DFT results

* C₃Hf₂Nb₂ (C2/m): HSE06 (remark: doubtful: it includes the strain energy of another functional's geometry) ΔEf -0.89 eV per atom
* Br₃Cs₂I₃Pb₂ (Pmc2₁): revTPSS (remark: doubtful: it includes the strain energy of another functional's geometry) ΔEf -1.28 eV per atom
* Ca₅SSe₃SrTe₂ (Cm): r2SCAN ΔEf -2.17 eV per atom
* Pb₅SSe₂Te₂ (Immm): vdW-DF2 (remark: doubtful: it includes the strain energy of another functional's geometry) ΔEf -0.50 eV per atom
* Co₂V₂Zn (P4/mbm): BEEF-vdW (remark: doubtful: it includes the strain energy of another functional's geometry) ΔEf -0.06 eV per atom
* GaNi₇P₂ (I4/mmm): r2SCAN ΔEf -0.46 eV per atom
* As₂GaIn₆Sb₅ (R3m): GAM ΔEf -0.06 eV per atom
* CdSb₂Sr₂ (Cmc2₁): PET-MAD-S 1.6 (machine-learned potential) ΔEf -1.04 eV per atom
* C₄MoNbTi₂ (R3̄m): HSE06 (remark: doubtful: it includes the strain energy of another functional's geometry) ΔEf -0.70 eV per atom
* Ta4MnSi (P4/mcc): SevenNet-l3i5 (machine-learned potential) ΔEf -0.31 eV per atom
* Ni5As (C2/m): LDA (remark: doubtful: it includes the strain energy of another functional's geometry) ΔEf -0.15 eV per atom
* MoTaW₄ (P3̄m1): MS0 (remark: doubtful: it includes the strain energy of another functional's geometry) ΔEf -0.08 eV per atom
* Ag₂HgSe₄Si (Pmn2₁): PET-MAD-S 1.6 (machine-learned potential) ΔEf -0.32 eV per atom
* Ga2TeSe (C2/m), sheet, 1 layer: r2SCAN+rVV10 ΔEf -0.48 eV per atom
* Li₂O₄Se (P4₁22): SCAN ΔEf -1.48 eV per atom [expt.: Li2O4Se (R-3): formation enthalpy = -1127.7 kJ/mol (single crystal, 298.15 K, solution calorimetry)]
* Cd₂HgTe₃ (Cc): PBEsol ΔEf -0.30 eV per atom
* N₄TaTi₄ (I4/m): PBEsol ΔEf -1.71 eV per atom
* AuSbSn (Pbca): r2SCAN (remark: doubtful: it includes the strain energy of another functional's geometry) ΔEf -0.12 eV per atom
* MgPSn (R3̄m): r2SCAN+SOC ΔEf -0.38 eV per atom
* AlAs₂B₄P₂Sb (Imm2): r2SCAN ΔEf -0.07 eV per atom
* Au₁₂CuZn₃ (Im3̄m): r2SCAN ΔEf -0.10 eV per atom
* CoNi3B2 (Fmm2): SevenNet-0 (machine-learned potential) ΔEf -0.30 eV per atom
* Cu₂HfP₂ (P3̄m1): LDA (remark: doubtful: it includes the strain energy of another functional's geometry) ΔEf -0.67 eV per atom
* FeMg₃O₄ (Pm3̄m): r2SCAN ΔEf -2.55 eV per atom